DFT results

When N vacancy in the vicinity of the a-Si₃N₄/a-Al₂O₃ interface (d = 5.2 Å from interface 2 into a-Si₃N₄, local coordination 3 × Si) is calculated with HSE06 hybrid DFT (remark: one site in one model; shallow levels aren't counted; the defect moves or rebonds away from this site; its rebonding leaves an atom further out short of a bond), the stable charge state at the VBM of amorphous Si₃N₄ is 3 e and the equilibrium charge state at EF = EC in a-Si₃N₄ is -3 e.